Calculated properties

Q: What does PET-OMat-S (machine-learned potential) give for Pd2AuAl3 intermetallic [#123] (remark: without LO-TO splitting)?
A: The ω_max(Γ) is 294 cm-1.

Q: What does r2SCAN+D3(BJ) give for 1T-HfSe2 [#164] (uniaxial strain ∥ [11-20]: -1.5%) (remark: without LO-TO splitting)?
A: The ω_max(Γ) is 226 cm-1.

Q: What does SevenNet-0 (machine-learned potential) give for Ba2Pt2Zn intermetallic [#166] (remark: without LO-TO splitting)?
A: The ω_max(Γ) is 180 cm-1.

Task: estimate the MACE-MPA-0 (machine-learned potential) result for BeHgZnTe3 [Imm2] (remark: without LO-TO splitting).
Answer: ω_max(Γ) 465 cm-1

Task: estimate the rVV10 result for VWS2Te2 [#156] (remark: without LO-TO splitting).
Answer: ω_max(Γ) 370 cm-1

Task: estimate the PET-OMAD-S (machine-learned potential) result for FeB-type LaSi (remark: without LO-TO splitting).
Answer: ω_max(Γ) 313 cm-1

Q: What does PBEsol give for Eu2FeH6 [Fm-3m] (+0.5% biaxial strain in the (001) plane) (remark: without LO-TO splitting)?
A: The ω_max(Γ) is 1599 cm-1.

Task: estimate the PBEsol result for GePb2Te3 [#164] (external pressure of 6 GPa) (remark: without LO-TO splitting).
Answer: ω_max(Γ) 161 cm-1

Task: estimate the MACE-MPA-0 (machine-learned potential) result for TiVW intermetallic [#129] (remark: without LO-TO splitting).
Answer: ω_max(Γ) 262 cm-1

Task: estimate the r²SCAN result for TiSi2-type RuAl2 (biaxially strained by -1% in the (100) plane) (remark: without LO-TO splitting).
Answer: ω_max(Γ) 486 cm-1

Task: estimate the PET-OMat-S (machine-learned potential) result for CoNi2Mn [R-3m] (remark: without LO-TO splitting).
Answer: ω_max(Γ) 281 cm-1

Q: What does r2SCAN+D3(BJ) give for HfZrSnS6 (hafnium zirconium tin sulfide) [#149] (remark: without LO-TO splitting)?
A: The ω_max(Γ) is 333 cm-1.